Simulation summary

At the r²SCAN level, Sc₂NiZn (P4/mmm) shows a Sc 3d partial density of states at the Fermi level per eV per Sc atom of 0.65, a Ni 3d partial density of states at the Fermi level per eV per Ni atom of 0.40 and a Zn 3d partial density of states at the Fermi level per eV per Zn atom of 0.013.
At the r2SCAN+rVV10 level, CH3CsN2O (P212121) shows an average Bader volume of Cs of 36.1 Å^3, an average Bader volume of C of 4.3 Å^3, an average Bader volume of O of 17.0 Å^3, an average Bader volume of N of 16.8 Å^3 and an average Bader volume of H of 2.9 Å^3.
At the HSE06 level, AcBi₂O₄At (P4/mmm) shows a calculated minimum direct energy gap of 1.58 eV, a calculated band gap with SOC of 0.42 eV and a calculated Eg^dir (with SOC) of 0.42 eV.
According to r²SCAN, Sr₄Zn₃Si (Pmm2) has a reflectivity for light of wavelength 450 nm of 43 %, a reflectivity for light of wavelength 550 nm of 45 %, a reflectivity for light of wavelength 633 nm of 52 % and a reflectivity for light of wavelength 650 nm of 53 %.
According to r2SCAN+rVV10 shifted to the HSE06 gap, KTlPbSe2 (C2/m) has a 589 nm refractive index along an indicatrix axis inclined at 20° to a of 2.94, a 589 nm refractive index for polarization 49° off the c-axis of 3.40 and a refractive index at 589 nm for light polarized along b of 4.30.
At the r²SCAN level, VW₂Al (Ama2) shows an elastic stiffness constant C11 of 481 GPa, an elastic stiffness constant C12 of 123 GPa, an elastic stiffness constant C13 of 119 GPa, an elastic stiffness constant C22 of 407 GPa, an elastic stiffness constant C23 of 180 GPa and an elastic stiffness constant C33 of 405 GPa.
At the r²SCAN level, W₆AlSi (Pm3̄) shows a volume-normalised absorption cross-section of a small spherical particle in water over 400–700 nm of 8.6 μm²/μm³ and a volume-normalised absorption cross-section of a small spherical particle in water over 700–1350 nm of 4.7 μm²/μm³.
At the r²SCAN level, W₂Ga₂Al₇ (C2/m) shows a 5d orbital population per W atom (occupied states) of 5.5, a centroid of the occupied W 5d PDOS (EF = 0) of -2.64 eV, a 4s orbital population per Ga atom (occupied states) of 1.0, a centroid of the occupied Ga 4s PDOS (EF = 0) of -7.36 eV, a 4p orbital population per Ga atom (occupied states) of 2.3 and a centroid of the occupied Ga 4p PDOS (EF = 0) of -4.28 eV.